Task: estimate the r2SCAN ΔSCF result for an O atom (of a hydroxyl; neighbours In at 2.21 Å (which has 6 O), In at 2.30 Å (5 O), In at 2.37 Å (6 O); H at 0.970 Å; 0.97 Å from the defect) at interstitial H (charge +1; as a hydroxyl; nearest metals In at 2.6 Å, In at 2.6 Å, In at 2.9 Å, In at 3.4 Å and In at 3.5 Å) in In-Zn-O in the amorphous phase (In:Zn at. ratio 2:1) (remark: a learned potential made the glass; without the cell's charged background, about 0.2 eV higher per unit of positive charge).
Answer: ΔBE(O 1s) relative to the O mean in the defect-free film 1.86 eV

Task: estimate the PBEsol ΔSCF on HSE06 geometries result for an O atom (bonded to 2 Al at 1.78 to 1.92 Å and 2 Zn at 2.02 to 2.15 Å; 2.7 Å from the defect's centre; 0.2 Å into the amorphous Al2O3 from the interface) at an O vacancy with added F (charge +1; 2.1 Å into the amorphous Al2O3 from the interface) in a stack of a-Al2O3/a-InGaZn4O7 stack (remark: atoms' shifts narrowly missed their lab check; one small model of the interface).
Answer: O 1s core-level shift with respect to the mean binding energy in the interior of a-Al2O3 without the defect 0.25 eV, initial-state component of the O 1s binding-energy shift, referenced to the average peak position inside the pristine a-Al2O3 0.78 eV and final-state contribution to the O 1s core-level shift relative to the mean line inside defect-free amorphous Al2O3 -0.53 eV

Task: estimate the HSE06 ΔSCF on r2SCAN geometries result for an O atom (neighbours Ga at 1.86 Å (which has 4 O), Zn at 1.89 Å (4 O), In at 2.15 Å (6 O)) in amorphous In-Ga-Zn oxide (In:Ga:Zn = 2:1:3) (defect-free, quenched sample 6) (remark: not checked against measurements; a learned potential made the glass).
Answer: ΔBE(O 1s) relative to the O mean in the defect-free film 0.38 eV

Task: estimate the r2SCAN ΔSCF result for an O atom (bonded to 3 Al at 1.81 to 1.99 Å and 1 Ta at 2.19 Å; 2.0 Å into the amorphous Al2O3 from the electrode's outer plane) in a stack of amorphous Al2O3 between TaN(001) electrodes (remark: atoms' shifts narrowly missed their lab check; one small model of the interface; the stack has a lower, rebuilt form; the shift's zero is unsure by a few tenths of an eV).
Answer: O 1s BE shift (reference: mean peak position in amorphous Al2O3, 3–5.5 Å from the metal) -0.41 eV

Q: What does r2SCAN ΔSCF on HSE06 geometries give for an O atom (bonded to 3 Al at 1.79 to 1.94 Å; 6.4 Å from the defect's centre; 2.8 Å into the amorphous Al2O3 from the interface) at an O vacancy with added 2 H (charge 0; 0.2 Å into the Si from the interface) in a stack of Si(001)–Al2O3 interface (remark: atoms' shifts narrowly missed their lab check; one small model of the interface; includes a wider rearrangement of the stack)?
A: The O 1s core-level shift with respect to the mean binding energy in the interior of a-Al2O3 without the defect is -0.42 eV.

Q: What does r2SCAN ΔSCF on r2SCAN+rVV10 geometries give for an O atom (in C9H21HfO3; bonded to C and Hf) of the adsorbed product of the step O-H* + Hf(OiPr)4 → O-Hf(OiPr)3* + iPrOH on hydroxylated m-HfO2(-111) slab with 2.3 singly coordinated and 2.3 bridge-bonded OH groups per nm² of surface (surface coverage 0.76 nm⁻²) (remark: not checked against measurements; the product may have lower forms)?
A: The core-level O 1s binding-energy shift (relative to O bonded to C and Hf in gaseous Hf(OiPr)4) is -0.03 eV.

Task: estimate the r2SCAN ΔSCF on r2SCAN+rVV10 geometries result for an O atom (in CHO2; bonded to C, and to Zn of the surface) of reacted HCOOH (split into CHO2 (on Zn) and H (on O)) on hydroxylated wurtzite ZnO(10-10) bearing terminal OH, bridging OH and H2O at 3.0, 3.0 and 3.0 per nm² respectively (surface coverage 0.75 nm⁻²) (remark: not checked against measurements; other products may be lower).
Answer: chemical shift ΔEb of the oxygen 1s binding energy relative to oxygen bonded to carbon in HCOOH vapour -2.34 eV, O 1s binding-energy shift excluding final-state relaxation, relative to O bound to C in gaseous HCOOH -0.29 eV and screening contribution to the O 1s binding energy shift with respect to O bound to C in gaseous HCOOH -2.05 eV

Task: estimate the r2SCAN ΔSCF result for an O atom (neighbours Ga at 1.92 Å (which has 4 O), Zn at 2.00 Å (4 O), Zn at 2.01 Å (4 O), Zn at 2.15 Å (4 O); 3.04 Å from the defect) at an O vacancy (charge 0; the missing O was bonded to 2 Ga and 1 Zn; nearest metals Ga at 1.7 Å, Zn at 1.9 Å, Ga at 2.9 Å, Ga at 3.0 Å and Ga at 3.6 Å) in Ga-Zn-O in the amorphous phase (Ga:Zn at. ratio 1:1) (remark: not checked against measurements; a learned potential made the glass; includes a lasting rearrangement of the glass).
Answer: ΔBE(O 1s) relative to the O mean in the defect-free film 0.34 eV